Calculated properties

r²SCAN+rVV10 gives K2NiI2Br2 in I4/mmm a volume per atom of 32 Å3/atom.

r²SCAN+rVV10 gives Cs2AgCrI6 in Fm-3m a volume per atom of 38 Å3/atom.

r2SCAN predicts that MnFe2CoRh2 in P-3m1 has a volume per atom of 13 Å3/atom.

HSE06 predicts that AuCs₃O₃ in C2/m, No. 12 has a volume per atom of 24 Å3/atom.

r²SCAN+rVV10 predicts that Br₄CaCs₂ in P4/mmm, No. 123 has a volume per atom of 41 Å3/atom.

r²SCAN+rVV10 gives BiAl4Se5 in Pmm2 a volume per atom of 26 Å3/atom.

r²SCAN+U predicts that F₆MnNi in Pn3̄, No. 201 has a volume per atom of 12 Å3/atom.

r2SCAN gives Bi₂LiNaO₆ in R3, No. 146 a volume per atom of 12 Å3/atom.

r²SCAN+rVV10 gives BeClNi in P4/nmm, No. 129 a volume per atom of 17 Å3/atom.

r2SCAN predicts that Cu₂LiO₂ in C2/m, No. 12 has a volume per atom of 10 Å3/atom.

r2SCAN predicts that NiSr₈Y in P3̄m1, No. 164 has a volume per atom of 48 Å3/atom.

r2SCAN gives Na₇NbSe₈Si in P2₁, No. 4 a volume per atom of 26 Å3/atom.